## aqueous half-reaction [Ru(NH3)4(H2O)2]³⁺ + e⁻ ⇌ [Ru(NH3)4(H2O)2]²⁺
ωB97M-V/SMD//B3LYP-D4 with 12 explicit outer waters results
remark: the method's mean absolute error on like measurements is 0.19 V
standard redox potential (vs. SHE): 0.20 V

## aqueous half-reaction [MoF2(OH)3(H2O)]⁻ + H⁺ + e⁻ ⇌ [MoF2(OH)2(H2O)2]⁻
LC-ωPBE-D3(BJ)/SMD//B3LYP-D4 with no outer waters results
remark: the same calculation in ωB97M-V/SMD missed its lab check; the method's mean absolute error on like measurements is 0.44 V
standard redox potential (vs. SHE): -0.40 V

## the aqueous half-reaction [Ru(NH3)(H2O)5]⁴⁺ + e⁻ ⇌ [Ru(NH3)(H2O)5]³⁺
LC-ωPBE-D3(BJ)/SMD//B3LYP-D4 with no outer waters and a literature proton hydration energy results
remark: the same calculation in ωB97M-V/SMD missed its lab check; the method's mean absolute error on like measurements is 0.44 V
standard redox potential (vs. SHE): 2.93 V

## aqueous half-reaction [Cu(C2H3O2)2(H2O)3] + e⁻ ⇌ [Cu(C2H3O2)2]⁻ + 3 H2O, ligand, in any protonation state: acetate
ωB97M-V/SMD//B3LYP-D4 with 12 explicit outer waters results
remark: the method's mean absolute error on like measurements is 0.19 V
standard redox potential (vs. SHE): 0.08 V